When MgAsP (space group I212121) (1 + 1 superlattice) is calculated with HSEsol, the volume is 22.2 Å³/atom.
We ran DFT (PBEsol) on tetragonal Ir3 La2 Ni1 P4 (space group P-4m2) and found that its volume is 16.4 Å³/atom.
When orthorhombic Pd1 Pt1 V1 (space group Pmmm) (1/1 superlattice) is calculated with HSEsol+SOC, the calculated band gap is 0.00 eV.
We ran BEEF-vdW on orthorhombic Pb1 Rh10 Sn1 (space group Cmmm) (1/1 superlattice) and found that its density of states within about 0.4 eV of the Fermi level is 1.275 states/eV per atom.
When tetragonal Cu1 Fe1 Pd2 (space group P4/mmm) is calculated with DFT (PBEsol), the net moment is 0.86 μB/atom.
When monoclinic Al1 As3 Ga2 In1 P1 (space group Pm) (3/3 superlattice) is calculated with r2SCAN meta-GGA, the mean electron mass is 0.08 m_e.
When tetragonal Ge2 O8 Ti1 Zr1 (space group I-4m2) (1/1 superlattice) is calculated with TM, the mean electron mass is 3.43 m_e.
We ran HSE06 hybrid DFT on tetragonal Gd1 Ir4 Lu1 Ti4 (space group P4/nmm) (2/2 superlattice) and found that its net moment is 0.88 μB/atom.
Experiment gives V2CGe (P63/mmc) a band gap of 0 eV (MAX phase, a metal, no gap). When MAX-phase V2CGe is calculated with vdW-DF3-opt1, the calculated band gap is 0.00 eV.
When FeNi2W (space group P4/mmm) is calculated with WC (remark: doubtful: it includes the strain energy of another functional's geometry), the energy of formation is -0.02 eV/atom.
When GePoTe (space group P21/m) is calculated with HSE06 hybrid DFT, the calculated band gap is 0.00 eV.
We ran MS-PBEl on tetragonal Co1 Os1 Sn4 (space group I422) (remark: doubtful: it includes the strain energy of another functional's geometry) and found that its energy of formation is 0.00 eV/atom.
We ran DFT (PBEsol) on PtCu3 (space group I4/mmm) and found that its volume is 12.3 Å³/atom.
We ran HSE06 hybrid DFT on orthorhombic Hf1 In1 Mg1 Zr1 (space group Pmma) (1/1 superlattice) and found that its volume is 21.6 Å³/atom.
We ran SevenNet-0 (machine-learned potential) on orthorhombic As4 Ba2 Cr1 Ni2 W1 (space group C222) (2/2 superlattice) and found that its energy of formation is -0.58 eV/atom.
When tetragonal Au1 Cu1 La1 Sn2 (space group P4/nmm) is calculated with DFT (PBEsol) (remark: doubtful), the density is 9.558 g/cm³.
We ran DFT (PBEsol) on CuAgP2N4 (space group P2221) (2 + 2 superlattice) and found that its mean electron mass is 0.43 m_e.
We ran RPA@r2SCAN on orthorhombic C2 Ru1 (space group Pmmn) and found that its energy of formation is 0.57 eV/atom.
When rhombohedral cadmium carbodiimide (space group R-3m) is calculated with HSE06 hybrid DFT, the calculated band gap is 3.61 eV.
We ran Stillinger-Weber (force field) on monoclinic Cd1 Hg2 S4 Zn1 (space group Pm) (2/2 superlattice) and found that its volume is 23.6 Å³/atom.
In experiments on W (Im-3m), the bulk modulus is 312 GPa. When wolfram is calculated with EAM (force field), the bulk modulus is 308 GPa.
We ran MS0 on MnCu2Ag2ZnAl2 (space group P4/mmm) (2 + 2 superlattice) (remark: doubtful: it includes the strain energy of another functional's geometry) and found that its energy of formation is -0.17 eV/atom.
When orthorhombic Cr1 Mo1 Ni1 (space group Imma) is calculated with PET-OMat-S (machine-learned potential), the energy of formation is 0.05 eV/atom.
When Pd2AgZn (space group P4/mmm) is calculated with HSE06 hybrid DFT, the density of states within about 0.4 eV of the Fermi level is 0.196 states/eV per atom.
When orthorhombic Ba1 Cs2 Sb2 Sr1 (space group Pmma) (2/2 superlattice) is calculated with DFT-LDA, the hole mass (harmonic mean over directions) is 1.249 m_e.
We ran rev-vdW-DF2 on AgPO2 (space group Pm) and found that its volume is 15.4 Å³/atom.
We ran DFT (PBEsol) on trigonal Ir3 Ni2 Pt1 (space group P3m1) and found that its energy of formation is 0.11 eV/atom.
When InAs (F-43m) is measured, the shear modulus is 28 GPa and the Young's modulus is 76 GPa (polycrystal). When rock salt indium monoarsenide is calculated with DFT-LDA, the density of states within about 0.4 eV of the Fermi level is 0.520 states/eV per atom, the shear modulus (Hill average) is 31.25 GPa, the Young's modulus (Hill average) is 82.29 GPa, the elastic constant C11 is 157.0 GPa, the elastic constant C12 is 33.69 GPa and the elastic constant C44 is 19.10 GPa.
Experiment gives InCl (P213) a formation enthalpy of -186 kJ/mol (298 K). When cubic indium monochloride (space group Fm-3m) is calculated with DFT-LDA, the energy of formation is -0.83 eV/atom.
We ran HSE06 hybrid DFT on orthorhombic Ge1 S4 Sn1 (space group P2221) (2/2 superlattice) and found that its calculated band gap is 3.43 eV.
When rhombohedral N4 Nb1 Sc2 Ta1 (space group R3m) (1/1 superlattice) is calculated with r2SCAN meta-GGA, the density is 7.974 g/cm³, the mean distance to the nearest neighbour is 2.192 Å, the lattice constant a is 3.052 Å, the lattice constant c is 32.51 Å, the mean distance from Nb to its 6 nearest neighbours is 2.223 Å and the mean distance from Ta to its 6 nearest neighbours is 2.218 Å.
We ran DFT (PBEsol) on tetragonal Al1 Au2 Hf4 In1 (space group P4/mmm) (1/1 superlattice) and found that its density of states within about 0.4 eV of the Fermi level is 0.821 states/eV per atom.